With r2SCAN+rVV10, we obtain for YCdAsSe (P3m1) a ρ_calc of 5.59 g/cc, an energy relative to competing phases of 15 meV atom⁻¹ and a cohesive energy E_c of 4.13 eV atom⁻¹.

As measured, Si (amorphous) has a density of 2.3 g/cm³ (298 K). As measured, Si (diamond, Fd-3m) has a cohesive energy of 4.55 eV per atom. Calculations on type-II clathrate Si (Fd3̄m) with r²SCAN yield a ρ_calc of 2.00 g/cc, an energy relative to competing phases of 82 meV atom⁻¹ and a cohesive energy E_c of 4.59 eV atom⁻¹.